Simulation summary

Calculations on a (100) thin film of IrRuBaAs2 (about 8 Å thick) with r2SCAN yield a work function of 3.9 eV. With PBEsol, we obtain for the (001) surface of ScPd4As2 (P42/mnm) (10.0 Å film) a work function of 4.7 eV. Experimentally, YB6 (Pm-3m) has a work function of 2.22 eV (Richardson work function, thermionic emission). Calculations on the (110) facet of YB6 (Pm-3m, cubic) (8.6 Å film) with r2SCAN yield a work function of 5.2 eV. Calculations on the (11-20) surface of BaIr2PdGa4 (R-3m) (10.6 Å film) with PBEsol yield a work function of 3.9 eV.